DFT results

With GGA-PBEsol, we obtain for Al4NiPt3 (R3) ((0001) in-plane biaxial strain of +0.5%) a strain normal to the (0001) plane of -0.456 %.

With LDA, we obtain for B2SiTa3 (P-3m1) (under uniaxial strain of +1.6% in the [0001] direction) a mean transverse strain of -0.546 %.

With PET-OMat-S+D3(BJ) (machine-learned potential), we obtain for CaB6 (Pm-3m) (+0.8% biaxial strain in the (110) plane) an energy relative to the unstrained cell of 1.155 meV/atom and a mean in-plane stress, positive in tension of 2.243 GPa.

Calculations on BiGaO3 (C2/m) with GGA-PBE yield a mean electron mass of 1.00 electron masses.

Calculations on BrClH4NiO2 (Cm) with MS2 (remark: doubtful) yield a hole mass (harmonic mean over directions) of 1.230 m_e.

With LDA, we obtain for 6H-ZnS (P63mc) (-1.5% uniaxial strain along [0001]) a calculated smallest direct gap of 2.175 eV. Measurements on unstrained ZnS (6H, P63mc) find a band gap of 3.84 eV.

Calculations on CrMoN6Ti4 (C2/m) (under uniaxial strain of +3.6% in the [100] direction) with HSE06 yield a calculated band gap of 0.00 eV.

With PBE+rVV10L, we obtain for B2 AlNi (Pm-3m) (constrained to the NiGa lattice) a density of states within about 0.2 eV of the Fermi level of 0.432 states/eV per atom, a mean Fermi velocity of 6.860 10⁵ m/s and a largest spin moment on one atom of 0.000 μB.

With GGA-PBEsol, we obtain for TaNb2Co3 (P4/mmm) (spins alternating (100) planes) a calculated band gap of 0.00 eV.

Calculations on InN2Sc (C2/m) (under uniaxial strain of +0.8% in the [001] direction) with LDA yield a hole mass (harmonic mean over directions) of 0.522 m_e.

Calculations on Cd4HgSe5 (I-4m2) ((100) in-plane biaxial strain of +1%) with LDA yield an energy relative to the unstrained cell of 1.383 meV/atom and a mean in-plane stress, positive in tension of 0.793 GPa.

Calculations on La2O7Ti2 (Fd-3m) (constrained to the La2Zr2O7 lattice) with GGA-PBEsol yield a calculated smallest direct gap of 2.619 eV. As measured, unstrained La2O7Ti2 (monoclinic perovskite, P21) has a band gap of 3.8 eV.

With GGA-PBE, we obtain for TaW5 (Cmmm) (under 3 GPa) a calculated band gap of 0.00 eV.

Calculations on CsGeBrCl2 (P4/mmm) with GGA-PBEsol yield a lowest optical phonon at the zone centre (negative if imaginary) of -106.3 cm⁻¹.

With r²SCAN, we obtain for Cd2Bi (P63/mmc) (at 6 GPa) a calculated band gap of 0.00 eV.

With GGA-PBE, we obtain for Ir11Ni (P-6m2) (at 6 GPa) a change in volume of -1.721 %.

With GGA-PBEsol, we obtain for BaO6SrTi2 (I4mm) ((100) in-plane biaxial strain of -1%) a volume of 12.2 Å³ per atom.

Calculations on Cl5Re2S4 (P1) with rev-vdW-DF2 (remark: doubtful) yield a mean electron mass of 3.62 electron masses.

Calculations on CuO (P63/mmc) (under 3 GPa) with GGA-PBE (remark: doubtful) yield a density of states within about 0.4 eV of the Fermi level of 0.940 states/eV per atom.

With RPBE, we obtain for HfTiZr2O8 (Immm) a hole mass (harmonic mean over directions) of 2.202 m_e.

With r²SCAN, we obtain for HfGe2TiO8 (C2/m) (-1% biaxial strain in the (010) plane) a longest distance from Ti to its first shell of neighbours of 1.995 Å and a strain normal to the (010) plane of 0.651 %.

With PET-OMat-S (machine-learned potential), we obtain for Na2Al2SiSn (P4mm) a lowest optical phonon at the zone centre (negative if imaginary) of 74.94 cm⁻¹.

With GGA-PBEsol, we obtain for TiO2 (Pa-3) (on the lattice of SnO2) a calculated smallest direct gap of 1.399 eV. Experiment gives unstrained TiO2 (anatase, I41/amd) a smallest direct gap of 3.5 eV.

With r²SCAN, we obtain for Ge8Se3Te5 (Cm) ((001) in-plane biaxial strain of +1.5%) a lattice constant a of 7.801 Å, a lattice constant b of 4.161 Å, a lattice constant c of 26.47 Å, a density of 5.634 g/cm³, a mean distance to the nearest neighbour of 2.707 Å and a shortest distance from Se to its first shell of neighbours of 2.578 Å.